| Crystal | Space group | System | Theory | Remark | Result |
|---|---|---|---|---|---|
| V<sub>2</sub>N | P-31m | Ge interstitial migration | RPBE on r2SCAN geometries | not checked against measurements | migration barrier within the (001) plane 1.87 eV; barrier to long-range 3D migration 2.55 eV; formation energy of the highest transition state for Ge migration, referenced to bulk Ge 6.63 eV |
| in-plane migration of the substitutional Ti plus Rh-site vacancy pair along the Σ3 (112)[1-10] symmetric tilt boundary of RhAl with the CsCl structure | - | - | DFT (PBEsol) | not checked against measurements; a path might leave an antisite behind | energy barrier to migration along [1-10] 3.07 eV |
| Re | P6<sub>3</sub>/mmc | vacancy-assisted Be migration, on the Re sublattice, in a pair with one Re vacancy | optB86b-vdW on r2SCAN geometries | not checked against measurements | barrier to long-range 3D migration 1.48 eV; highest saddle-point energy for solute jumps, relative to the most stable solute–vacancy pair 1.11 eV; solute–vacancy binding energy (positive = attractive) 0.14 eV |
| TiAl3 | I4/mmm | Cr migration by the vacancy mechanism, starting from Cr on Al's site and a vacancy of Al, whose lowest pair has Cr moved to Ti's site | RPBE on r2SCAN geometries | not checked against measurements; an upper bound; activation energies built on it missed their lab check | migration barrier within the (001) plane 1.07 eV; upper bound on the migration barrier for three-dimensional diffusion 1.42 eV; highest saddle-point energy for solute jumps, relative to the most stable solute–vacancy pair 0.82 eV |
| TaN | P-6m2 | vacancy-assisted Fe migration, on the N sublattice, in a pair with one N vacancy | RPBE on r2SCAN geometries | not checked against measurements; a lower path may be missing; activation energies built on it missed their lab check | migration barrier within the (001) plane 3.82 eV; upper bound on the migration barrier for three-dimensional diffusion 5.70 eV; highest saddle-point energy for solute jumps, relative to the most stable solute–vacancy pair 2.47 eV |
| RhSi | Pnma | vacancy-assisted Pd migration, substitutional on the Rh site, paired with a Rh vacancy, b < a < c setting | PBEsol on r2SCAN geometries | not checked against measurements; an upper bound; activation energies built on it missed their lab check | activation energy for migration in the [010] direction 3.10 eV; upper-bound migration barrier for diffusion in the (001) plane 3.16 eV; upper bound on the migration barrier for three-dimensional diffusion 3.63 eV; highest saddle-point energy for solute jumps, relative to the most stable solute–vacancy pair 2.67 eV |
| ScAl<sub>3</sub> | Pm-3m | vacancy-assisted Ca migration, on the Al sublattice, in a pair with one Al vacancy | RPBE on r2SCAN geometries | not checked against measurements; activation energies built on it missed their lab check | barrier to long-range 3D migration 1.32 eV; highest saddle-point energy for solute jumps, relative to the most stable solute–vacancy pair 1.32 eV |
| diffusion of the interstitial C in bulk IrAl | - | - | DFT (r2SCAN) | this method missed its lab check | barrier to migration 0.23 eV |
| diffusion of the interstitial B along the (114)[1-10] symmetric tilt grain boundary in C11b MoSi2 | - | - | RPBE | not checked against measurements; a path might leave an antisite behind | energy barrier to migration along [1-10] 1.53 eV; migration barrier along the easiest direction, referenced to bulk -0.27 eV; migration barrier in the easiest direction minus the bulk's, plus the segregation energy -1.64 eV |
| NiSi2 | Fm-3m | Cu migration by the interstitial mechanism | PBEsol on r2SCAN geometries | not checked against measurements | barrier to long-range 3D migration 1.27 eV; formation energy of the highest transition state for Cu migration, referenced to bulk Cu 3.33 eV |
| Nb | Im-3m | vacancy-assisted Hf migration, on the Nb sublattice, in a pair with one Nb vacancy | optB86b-vdW on r2SCAN geometries | not checked against measurements | barrier to long-range 3D migration 0.64 eV; highest saddle-point energy for solute jumps, relative to the most stable solute–vacancy pair 0.40 eV; solute–vacancy binding energy (positive = attractive) 0.34 eV |
| Al<sub>3</sub>Nb | I4/mmm | vacancy-assisted Ta migration, on the Al sublattice, in a pair with one Al vacancy | RPBE on r2SCAN geometries | not checked against measurements; an upper bound; activation energies built on it missed their lab check | migration barrier within the (001) plane 1.22 eV; upper bound on the migration barrier for three-dimensional diffusion 1.69 eV; highest saddle-point energy for solute jumps, relative to the most stable solute–vacancy pair 1.05 eV |